{"formula": "W in hcp Ru at the symmetric tilt grain boundary with boundary plane (10-13) and rotation axis [1-210]", "case": "areal solute density 1/0.67 nm⁻²", "xc": "DFT-r2SCAN", "remark": "not checked against measurements; the host has moments that may be an artifact", "ΔE_seg,FS from substitutional bulk Ru, solute in as-cleaved position, negative if bound [eV]": 0.29}